First-principles data

Compound  Case  Method  Remark  Result
wurtzite ZnS with Mg on 41.7% of the cation sites  stress-free, one quasi-random Zn28Mg20S48 cell, lowest unconstrained path found for polarization reversal in 48 formula units  LDA  not checked against measurements  activation barrier for ferroelectric switching 71.4 meV per formula unit
polar orthorhombic (Pca21) Hf0.5Zr0.5O2  (011) film at -3% biaxial strain, one quasi-random Hf16Zr16O64 cell, uniform polarization reversal with oxygen crossing the cation planes, through Pbcm  r2SCAN  not checked against measurements  activation barrier for ferroelectric switching 140.9 meV per formula unit; half of the polarisation reversal 2P_s along the c-axis 66.0 μC cm⁻²
wurtzite AlN with B on 12.5% of the cation sites and Gd on 12.5% of the cation sites  stress-free, one quasi-random Al36B6Gd6N48 cell, lowest unconstrained path found for polarization reversal in 48 formula units  LDA  not checked against measurements  activation barrier for ferroelectric switching 36.8 meV per formula unit
polar Pca2₁ phase of ZrO2 with 6.25 cat.% Mg and 6.25 cat.% Mo  0 GPa, one Zr28Mg2Mo2O64 quasirandom supercell, lowest of the unconstrained ferroelectric switching paths found, 32 formula units  r2SCAN  not checked against measurements; the saddle is unconfirmed  activation barrier for ferroelectric switching 10.3 meV per formula unit
In-doped wurtzite GaN with In on 8.33% of cation sites  (0001) epitaxial film, -1% biaxial strain, alloy modeled by one Ga44In4N48 SQS, polarization reversal of 48 formula units along the lowest path found without constraints  HSE06 on r2SCAN+rVV10 geometries  not checked against measurements  activation barrier for ferroelectric switching 114.9 meV per formula unit
wurtzite AlN with Be on 8.33% of the cation sites and Hf on 8.33% of the cation sites  stress-free, one quasi-random Al40Be4Hf4N48 cell, uniform polarization reversal through the layered hexagonal structure  HSE06 on r2SCAN+rVV10 geometries  not checked against measurements  activation barrier for ferroelectric switching 172.4 meV per formula unit
polar Pca2₁ phase of ZrO2 with 3.12 cat.% Y and 3.12 cat.% V  0 GPa, one Zr30YVO64 quasirandom supercell, lowest of the unconstrained ferroelectric switching paths found, 32 formula units  PBEsol  not checked against measurements  activation barrier for ferroelectric switching 17.4 meV per formula unit
wurtzite GaN with 16.7% Li and 16.7% Nb on the cation sublattice  zero external stress, single Ga32Li8Nb8N48 SQS cell, concerted ferroelectric switching via layered hexagonal geometry  PBEsol  not checked against measurements; a structure has almost no gap, so the k-mesh may be too coarse  activation barrier for ferroelectric switching 157.7 meV per formula unit; end-point energy difference of the switching path (final minus initial) at fixed dopant arrangement -5.6 meV per formula unit
polar Pca2₁ phase of Hf0.5Zr0.5O2 with 3.12 cat.% Sr and 6.25 cat.% Ta  no applied stress, one quasirandom Zr15Hf14Ta2SrO64 supercell, single-domain homogeneous reversal, Pbcm-mediated, O crossing from one side of the cation planes to the other  r2SCAN+rVV10  not checked against measurements  activation barrier for ferroelectric switching 139.8 meV per formula unit; end-point energy difference of the switching path (final minus initial) at fixed dopant arrangement -1.0 meV per formula unit; half of the polarisation reversal 2P_s along the c-axis 66.9 μC cm⁻²
wurtzite AlN with 8.33% Zn and 8.33% Ti on the cation sublattice  (0001) epitaxial film, 0% biaxial strain, alloy modeled by one Al40Zn4Ti4N48 SQS, polarization reversal of 48 formula units along the lowest path found without constraints  LDA  not checked against measurements  activation barrier for ferroelectric switching 82.7 meV per formula unit
polar orthorhombic (Pca21) Hf0.5Zr0.5O2 with Sr on 3.12% of the cation sites and compensating vacancies on 1.56% of the O sites  (111) film at -3% biaxial strain, one quasi-random Zr16Hf15SrO63 cell, uniform polarization reversal through the tetragonal structure  HSE06 on r2SCAN+rVV10 geometries  not checked against measurements; the tetragonal structure is distorted  activation barrier for ferroelectric switching 38.1 meV per formula unit
wurtzite Al0.67Sc0.33N with 8.33% Ca and 8.33% Ti on the cation sublattice  0 GPa, one Al24Sc16Ti4Ca4N48 quasirandom supercell, lowest of the unconstrained ferroelectric switching paths found, 48 formula units  PBEsol  not checked against measurements  activation barrier for ferroelectric switching 22.3 meV per formula unit